Simulation summary

Within r2SCAN+rVV10, a Ga atom (in ClGa; bonded to Cl, and to 2 Ru of the surface) of reacted GaCl3 (split into ClGa (on Ru) and 2 × Cl (on Al and Ru)) on bare (110) face of RuAl (coverage 1.00 per nm²) (remark: other products may be lower) is found to have a gallium–chlorine bond length of 2.13 Å, a distance from Ga to the nearest surface Ru atom of 2.38 Å, a max. Ga-Ru bond length (adsorbate-substrate) of 2.51 Å and a vertical offset Δz from the highest non-H atom of the pre-adsorption surface of 2.0 Å.

Within r2SCAN+rVV10, a Ga atom (bonded to Cl) of gaseous gallium monochloride (GaCl) (isolated molecule) is found to have a gallium–chlorine bond length of 2.20 Å.